DFT (PBEsol) run on Cs3KTl4O4 (P1) (remark: doubtful) finished: hole mass (harmonic mean over directions) = 1.207 m_e